{"compound": "reaction HiPr-amd* → iPr-amd* + H* on Al-terminated NiAl(100)", "system": "HiPr-amd: N,N'-diisopropylacetamidine, iPr-amd: N,N'-diisopropylacetamidinate", "method": "r²SCAN+rVV10//rev-vdW-DF2", "remark": "the same calculation in rev-vdW-DF2 missed its lab check", "ETS − EIS, with the adsorbed reactant as initial state [eV]": 1.16, "apparent activation energy relative to the gas-phase reactant [eV]": -1.86}
{"compound": "AlCl3* → AlCl2* + Cl* on Sc-precovered Al/Sc-terminated Al3Sc(111) (10.3 Sc/nm²)", "system": "simulation cell of 1.16 nm² in the surface plane", "method": "optB88-vdW//rev-vdW-DF2", "remark": "the same calculation in rev-vdW-DF2 missed its lab check on clean surfaces' barriers; the program warned about an electronic state; an adsorbed state may be short-lived; it may split as it lands; the surface itself rearranges", "ETS − EIS, with the adsorbed reactant as initial state [eV]": 0.17}
{"compound": "reaction Co(iPr-dad)2* → Co(iPr-dad)* + iPr-dad* on Si-terminated CoSi2(111) precovered with 16.1 Si per nm²", "system": "1.49 nm² cell, iPr-dad: 1,4-diisopropyl-1,4-diazabutadiene", "method": "optB88-vdW//rev-vdW-DF2", "remark": "the same calculation in rev-vdW-DF2 missed its lab check on clean surfaces' barriers; the surface itself rearranges; only an estimate, as no saddle converged", "ETS − EIS, with the adsorbed reactant as initial state [eV]": 1.51, "apparent activation energy relative to the gas-phase reactant [eV]": -0.29}
{"compound": "HCOOH* → HCOO* + H* on Mo(110) precovered with 3.6 PF3/nm²", "system": "simulation cell of 1.12 nm² in the surface plane", "method": "r²SCAN+rVV10//rev-vdW-DF2", "remark": "the same calculation in rev-vdW-DF2 missed its lab check on clean surfaces' barriers", "ETS − EIS, with the adsorbed reactant as initial state [eV]": 0.79, "reverse activation energy relative to the separately adsorbed products [eV]": 1.91, "TS energy shift, covered minus clean surface, gas-referenced [eV]": 0.02}
{"compound": "the reaction CH3* → CH2* + H* on Si-terminated NiSi2(111) precovered with 5.2 CH3 per nm²", "system": "1.15 nm² cell", "method": "RPBE//rev-vdW-DF2", "ETS − EIS, with the adsorbed reactant as initial state [eV]": 1.77, "reverse activation energy relative to the separately adsorbed products [eV]": 0.80, "TS energy shift, covered minus clean surface, gas-referenced [eV]": 0.21}
{"compound": "the reaction Me-amd* → CH3CNCH3* + CH3N* on Al/Cu-terminated θ-CuAl2(101)", "system": "Me-amd: N,N'-dimethylacetamidinate", "method": "rev-vdW-DF2", "remark": "this method missed its lab check", "ETS − EIS, with the adsorbed reactant as initial state [eV]": 1.09}
{"compound": "the reaction SiCl4* → SiCl3* + Cl* on Si-terminated NbSi2(10-12) precovered with 9.1 Cl per nm²", "system": "1.53 nm² cell", "method": "optB88-vdW//rev-vdW-DF2", "remark": "the same calculation in rev-vdW-DF2 missed its lab check on clean surfaces' barriers; the surface itself rearranges; the layer rearranges into a lower form than its reference; the layer has a lower arrangement that the search missed; the barrier may be too high, as the path starts above the reactants' lowest state; counts from the reactant's rearranged layer; the top may be too high, as its layer is in a higher form than the reactant's; the search may have missed a lower arrangement of the layer; may include a further rebuilding of the surface; the barrier may be too low, as DFT didn't follow the whole path", "ETS − EIS, with the adsorbed reactant as initial state [eV]": 2.15}
{"compound": "SiH3N(CH3)2* → N(CH3)2* + SiH3* on Mo-precovered, Si-terminated Mo3Si(110) (17.7 Mo/nm²)", "system": "simulation cell of 1.35 nm² in the surface plane", "method": "optB88-vdW//rev-vdW-DF2", "remark": "the same calculation in rev-vdW-DF2 missed its lab check on clean surfaces' barriers; it may split as it lands; further bonds break past the saddle", "ETS − EIS, with the adsorbed reactant as initial state [eV]": 0.20}
{"compound": "step CH3OH* → CH3* + OH* on the (0001) surface of ruthenium precovered with 1.9 (Cp) per nm²", "system": "simulation cell of 1.59 nm² in the surface plane", "method": "r²SCAN+rVV10//rev-vdW-DF2", "remark": "the same calculation in rev-vdW-DF2 missed its lab check on clean surfaces' barriers", "ETS − EIS, with the adsorbed reactant as initial state [eV]": 1.80, "reverse activation energy relative to the separately adsorbed products [eV]": 2.84, "apparent activation energy relative to the gas-phase reactant [eV]": 1.04}
{"compound": "step CH3CH2I* → C2H5* + I* on hfac-precovered Rh(111) (1.3 hfac/nm²)", "system": "1.57 nm² cell, hfac: hexafluoroacetylacetonate", "method": "r²SCAN+rVV10//rev-vdW-DF2", "remark": "the same calculation in rev-vdW-DF2 missed its lab check on clean surfaces' barriers; the slab's lower magnetic state isn't used; further bonds break past the saddle", "ETS − EIS, with the adsorbed reactant as initial state [eV]": 0.33, "reverse activation energy relative to the separately adsorbed products [eV]": 1.73}
{"compound": "the reaction cyclo[C(CH3)N(CH3)SiHN(CH3)]* → SiHN(C(CH3)(NCH3))(CH3)* on Ni/Si-terminated NiSi(010) (axes b < a < c)", "method": "optB88-vdW//rev-vdW-DF2", "remark": "the same calculation in rev-vdW-DF2 missed its lab check", "ETS − EIS, with the adsorbed reactant as initial state [eV]": 0.10}
{"compound": "reaction Al(Me-amd)Cl* → Al(Me-amd)* + Cl* on Al-terminated Ni2Al3(10-11)", "system": "Me-amd: N,N'-dimethylacetamidinate", "method": "r²SCAN+rVV10//rev-vdW-DF2", "remark": "the same calculation in rev-vdW-DF2 missed its lab check", "ETS − EIS, with the adsorbed reactant as initial state [eV]": 0.93}
{"compound": "the reaction Ru(C2H5)Cl(CO)3* → RuCl(CO)3* + C2H5* on Al/Ru-terminated RuAl(110)", "method": "r²SCAN+rVV10//rev-vdW-DF2", "remark": "the same calculation in rev-vdW-DF2 missed its lab check; a ligand is bound by another atom than usual; the slab's lower magnetic state isn't used", "ETS − EIS, with the adsorbed reactant as initial state [eV]": 1.74}
{"compound": "surface reaction Si3H8* → SiH3SiH2SiH2* + H* on CoSi (100), Co/Si-terminated, carrying 1.9 Cp per nm² beforehand", "system": "simulation cell of 1.56 nm² in the surface plane", "method": "RPBE//rev-vdW-DF2", "remark": "an adsorbate has partly split; an adsorbed state may be short-lived; it may split as it lands", "ETS − EIS, with the adsorbed reactant as initial state [eV]": 0.25}
{"compound": "the reaction CuCl* → Cu* + Cl* on Al/Cu-terminated η2-CuAl(001) (axes b < c < a)", "method": "RPBE//rev-vdW-DF2", "ETS − EIS, with the adsorbed reactant as initial state [eV]": 0.48, "apparent activation energy relative to the gas-phase reactant [eV]": -2.36}
{"compound": "decomposition of adsorbed Si(CH3)3(OC(CH3)(CHC(CH3)(O))) to adsorbed acetylacetonate and adsorbed Si(CH3)3 on Cu(111)", "system": "acac: acetylacetonate", "method": "optB88-vdW//rev-vdW-DF2", "remark": "the same calculation in rev-vdW-DF2 missed its lab check", "ETS − EIS, with the adsorbed reactant as initial state [eV]": 1.56, "apparent activation energy relative to the gas-phase reactant [eV]": 0.31}
{"compound": "dissociation of adsorbed SiF2CH3 into adsorbed SiFCH3 and F on Mo/Si-terminated tetragonal MoSi2(110)", "method": "optB88-vdW//rev-vdW-DF2", "remark": "the same calculation in rev-vdW-DF2 missed its lab check", "ETS − EIS, with the adsorbed reactant as initial state [eV]": 0.65}
{"compound": "reaction Pt(CH3)3(Cp)* → Pt(CH2)(CH3)2(Cp)* + H* on Si-terminated PtSi(011) (axes b < a < c) precovered with 17.7 Pt per nm²", "system": "simulation cell of 1.58 nm² in the surface plane", "method": "rev-vdW-DF2", "remark": "this method missed its lab check on clean surfaces' barriers; an adsorbed state may be short-lived; the barrier may be far too high, as the path may not begin at the reactant's lowest pose", "ETS − EIS, with the adsorbed reactant as initial state [eV]": 0.65}
{"compound": "surface-mediated loss of the CH3C(CH3)O ligand, Ti(CH3C(CH3)O)* → Ti* + CH3C(CH3)O*, on Si/Ti-terminated Ti5Si3(0001)", "method": "RPBE//rev-vdW-DF2", "ETS − EIS, with the adsorbed reactant as initial state [eV]": 0.63}
{"compound": "reaction Al(MeCp)* → Al* + (MeCp)* on Al-terminated D023-ZrAl3(110)", "method": "optB88-vdW//rev-vdW-DF2", "remark": "the same calculation in rev-vdW-DF2 missed its lab check; DFT didn't follow the whole path", "ETS − EIS, with the adsorbed reactant as initial state [eV]": 0.63, "apparent activation energy relative to the gas-phase reactant [eV]": -1.21}
{"compound": "dissociation of adsorbed SiClF2 into adsorbed SiClF and adsorbed F on the Si-terminated (021) surface of ZrSi2 (c < a < b setting)", "method": "r²SCAN+rVV10//rev-vdW-DF2", "remark": "the same calculation in rev-vdW-DF2 missed its lab check", "ETS − EIS, with the adsorbed reactant as initial state [eV]": 1.12}
{"compound": "the reaction CH3OH* → CH3* + OH* on Ir(111) precovered with 7.8 Cl per nm²", "system": "1.03 nm² cell", "method": "optB88-vdW//rev-vdW-DF2", "remark": "the same calculation in rev-vdW-DF2 missed its lab check on clean surfaces' barriers; the layer rearranges into a higher form than its reference, and a lower one may exist; the search may have missed a lower arrangement of the layer; a lower path, on which other bonds change too, may exist", "ETS − EIS, with the adsorbed reactant as initial state [eV]": 2.66, "reverse activation energy relative to the separately adsorbed products [eV]": 2.03}
{"compound": "SiH3Cl* → SiH2Cl* + H* on Si-terminated tetragonal WSi2(112) with 9.6 preadsorbed Si atoms/nm²", "system": "simulation cell of 1.24 nm² in the surface plane", "method": "r²SCAN+rVV10//rev-vdW-DF2", "remark": "the same calculation in rev-vdW-DF2 missed its lab check on clean surfaces' barriers; the surface itself rearranges", "ETS − EIS, with the adsorbed reactant as initial state [eV]": 0.37, "reverse activation energy relative to the separately adsorbed products [eV]": 1.45, "apparent activation energy relative to the gas-phase reactant [eV]": -0.21}
{"compound": "TaSi2(10-12) surface reaction TaI5* → TaI4* + I* (Si-terminated slab, 11.8 at./nm² of preadsorbed Si)", "system": "simulation cell of 1.53 nm² in the surface plane", "method": "optB88-vdW//rev-vdW-DF2", "remark": "the same calculation in rev-vdW-DF2 missed its lab check on clean surfaces' barriers; an adsorbed state may be short-lived; the saddle has no imaginary mode on a rigid slab", "ETS − EIS, with the adsorbed reactant as initial state [eV]": 0.03}
{"compound": "the reaction Ti(CH3)2Cp2* → Ti(cyclo[CCHCHCHCH])(CH3)2(Cp)* + H* on N/Ti-terminated TiN(100)", "method": "optB88-vdW//rev-vdW-DF2", "remark": "the same calculation in rev-vdW-DF2 missed its lab check", "ETS − EIS, with the adsorbed reactant as initial state [eV]": 1.16, "apparent activation energy relative to the gas-phase reactant [eV]": 0.11}
{"compound": "H2* → 2 H* on Al-terminated Al3Ta(110) with 8.6 Cl atoms per nm² preadsorbed", "system": "simulation cell of 1.4 nm² in the surface plane", "method": "rev-vdW-DF2", "remark": "this method missed its lab check on clean surfaces' barriers; the surface itself rearranges; the layer has a lower arrangement that the search missed; may include a further rebuilding of the surface; the saddle is mainly another motion than the bond's breaking", "ETS − EIS, with the adsorbed reactant as initial state [eV]": 0.79}
{"compound": "the reaction Hf(N(CH3)2)3(Cp)* → Hf(N(CH3)2)3* + (Cp)* on Hf/N-terminated HfN(100)", "method": "r²SCAN+rVV10//rev-vdW-DF2", "remark": "the same calculation in rev-vdW-DF2 missed its lab check; a much lower path may exist; only an estimate, as no saddle converged", "ETS − EIS, with the adsorbed reactant as initial state [eV]": 1.35, "apparent activation energy relative to the gas-phase reactant [eV]": -1.65}
{"compound": "reaction Ti(N(CH3)2)2Cl2* → Ti(CH3NCH2)(N(CH3)2)Cl2* + H* on Si-terminated C54-TiSi2(111) precovered with 17.6 Ti per nm²", "system": "simulation cell of 1.36 nm² in the surface plane", "method": "RPBE//rev-vdW-DF2", "remark": "the program warned about an electronic state; an adsorbed state may be short-lived; it may split as it lands", "ETS − EIS, with the adsorbed reactant as initial state [eV]": 0.73}
{"compound": "dissociation of adsorbed CHCHCCHC to adsorbed CHCCHC and CH on Si-terminated HfSi(210) (lattice constants b < c < a)", "method": "r²SCAN+rVV10//rev-vdW-DF2", "remark": "the same calculation in rev-vdW-DF2 missed its lab check", "ETS − EIS, with the adsorbed reactant as initial state [eV]": 1.70}